Simulation summary

Formula  Symmetry  measured  Theory  Remark  Computed VBM–CBM gap [eV]
KScGeSe3  P21/m  -  r²SCAN+rVV10  -  1.2
PbLaInCl6  #163  -  DFT-HSE06  -  4.3
Ni4SnSe8  #216  -  DFT-HSE06  -  0.0
Na2Sn2Ge2O7  #147  -  DFT-r2SCAN  -  2.3
CsSr2NpO5  #71  -  DFT-HSE06  -  3.3
Y4PtS3  #65  -  DFT-HSE06  -  0.0
BiMnBr5  #15  -  DFT-HSE06  -  2.6
Fr4CrTe4  #121  -  DFT-HSE06  -  1.2
Pd8Al2Te  #12  -  DFT-r2SCAN  -  0.0
CuAlHfS4  #74  -  DFT-HSE06  -  1.1
BiAl2BO6  #15  -  DFT-HSE06  -  4.7
PtCrTaO6  P42nm  -  DFT-HSE06  -  2.6
Rb2SiTe2S  #2  -  DFT-HSE06  -  2.7
Rb3K2NpS6  C2/m  -  DFT-HSE06  -  1.9
K4Na2Pd(HIO6)2·8H2O  #2  -  DFT-r2SCAN  -  2.5
ZnAu2F8  #124  -  DFT-HSE06  -  3.7
SrPbZn2F8  I-4  -  DFT-HSE06  -  6.5
Ba8Ni3Si43  #155  -  DFT-HSE06  -  0.0
Cs2PtHgH6  #164  -  DFT-HSE06  -  3.2
CuSeS  P2/m  CuSeS (phase not stated): band gap = 0 eV (a metal, no gap)  DFT-HSE06  -  0.0
Tl5AgBr2Cl4  #38  -  r²SCAN+rVV10  -  2.2
Cs2SrCrI6  #12  -  DFT-HSE06  -  2.5
PdRhIrS4  #74  -  DFT-r2SCAN  -  0.0
Rb2TeSe2  Cmc21  -  DFT-HSE06  -  1.5
Ba3Bi2TeO9  #165  -  DFT-HSE06  -  3.1
Ni2Se2BrCl  #25  -  DFT-HSE06  -  0.0
TmNi2Ge2  #139  -  DFT-r2SCAN  4f levels left out  0.0
LiZnVF6  P321  -  DFT-HSE06  -  3.7
NdDy3S6  #11  -  DFT-HSE06  4f levels left out  1.8
PrCrB4  #55  -  DFT-HSE06  4f levels left out  0.0
SrY3Ir8  #160  -  DFT-r2SCAN  -  0.0
Ca2InRuO6  #14  -  DFT-HSE06  -  2.5